formula	symmetry	system	functional	remark	surface energy [J/m2]
manganese chromium oxide (Mn2CrO4)	C2/c	(001) slab	DFT-r2SCAN	may be polar	1.34